Computed values

Calculations on the reaction Ge-O-H* + SiH(NMe2)3 → Ge-O-SiH(NMe2)2* + HNMe2 (next cycle's ligand exchange; following O-H* + GeCl4 → O-GeCl3* + HCl and then O-GeCl3* + H2O → O-GeCl2(OH)* + HCl and then O-GeCl2(OH)* + H2O → O-GeCl(OH)2* + HCl and then O-GeCl(OH)2* + H2O → O-Ge(OH)3* + HCl; the grafted Ge is bonded to one O of the surface) on SiO$_2$(101) (α-cristobalite, 4.9 single silanols/nm²) (1.63 nm² supercell) with HSE06-D3(BJ)//r2SCAN+rVV10 yield a theoretical gap of the thin slab with its surface states (before the step) of 7.57 eV, a highest occupied level of the slab (before the step, relative to vacuum) of -9.00 eV, a lowest unoccupied level of the slab (before the step, relative to vacuum) of -1.44 eV, a theoretical gap of the thin slab with its surface states (after the step, with any gaseous product gone) of 5.05 eV, a highest occupied level of the slab (after the step, with any gaseous product gone, relative to vacuum) of -6.21 eV and a lowest unoccupied level of the slab (after the step, with any gaseous product gone, relative to vacuum) of -1.17 eV.
Calculations on the etch step (*Ge)(*GeH)2GeI + HI(g) → (*GeH)2GeI2 + *GeH (HI breaking the Ge-Ge back bond) on H-terminated Ge(110) (one H per surface Ge atom) (1.36 nm² surface cell) with HSE06-D3(BJ)//r2SCAN+rVV10 (remark: its k-points omit Γ, so the gap may be too wide) yield a theoretical gap of the thin slab with its surface states (before the step) of 2.41 eV, a highest occupied level of the slab (before the step, relative to vacuum) of -5.37 eV and a lowest unoccupied level of the slab (before the step, relative to vacuum) of -2.96 eV.
Calculations on the etch step (*N)2(*NH)Si(OH) + H2O(g) + H2O(g) → (*N)2Si(OH)2···*NH2 + H2O(g) (H2O adding across the Si-N back bond (to *NH), with a second H2O as the proton's relay) on non-crystalline Si$_3$N$_4$ with surface concentrations [NH$_2$] = 4.3 nm⁻² and [NH] = 4.3 nm⁻² (at the reacting Si, whose initial neighbours O, N, N and N sit at 1.64, 1.71, 1.79 and 1.86 Å, lateral cell area 1.16 nm²) with HSE06-D3(BJ)//r2SCAN+rVV10 (remark: one patch of a glass that a learned potential made; one site of one small amorphous model; the surface is metastable, as it has a lower form) yield a theoretical gap of the thin slab with its surface states (before the step) of 4.48 eV, a highest occupied level of the slab (before the step, relative to vacuum) of -5.35 eV and a lowest unoccupied level of the slab (before the step, relative to vacuum) of -0.87 eV.
Calculations on the etch step (*Si)SiF3 + F2(g) → *SiF + SiF4(g) (F2 breaking the last Si-Si back bond; once the site has reacted with 2 F2) on F-terminated Si(110) (one F per surface Si atom) (1.25 nm² surface cell) with HSE06-D3(BJ)//r2SCAN+rVV10 (remark: its k-points omit Γ, so the gap may be too wide) yield a theoretical gap of the thin slab with its surface states (before the step) of 2.46 eV, a highest occupied level of the slab (before the step, relative to vacuum) of -7.42 eV and a lowest unoccupied level of the slab (before the step, relative to vacuum) of -4.96 eV.